Calculations on cleavage along a (0001) plane doped with Li at Ru sites in hexagonal ruthenium metal [P63/mmc, #194] (3.95 Li per nm² or 1 per 4 primitive cells of the plane, neutral cell, cut between atomic planes 2.13 Å apart) with PBEsol on rescaled r²SCAN geometries (remark: the same calculation in r2SCAN missed its lab check) yield a relaxed ΔW_sep per Li atom (bulk-to-surface E_seg, negative if embrittling) of -1.37 eV and a relative change in relaxed work of separation with respect to the pure crystal of -14.3 %. With r²SCAN+rVV10 on r²SCAN geometries, we obtain for cleavage along a (111) plane doped with Li at Al sites in cubic aluminum [Fm-3m, #225] (3.63 Li per nm² or 1 per 4 primitive cells of the plane, neutral cell, cut between atomic planes 2.30 Å apart) (remark: the same calculation in r2SCAN missed its lab check) a relaxed ΔW_sep per Li atom (bulk-to-surface E_seg, negative if embrittling) of -0.29 eV and a relative change in relaxed work of separation with respect to the pure crystal of -7.6 %.